compound; space group; system; functional; shortest N-Al interatomic distance [Å]; d(N–V_Ni) with the vacancy at the nearest ideal Ni site [Å]
Ni2Al3; P-3m1; interstitial N, most stable site, N next to 4 Al, host Ni displaced off the lattice sites; r²SCAN; 1.84; 1.19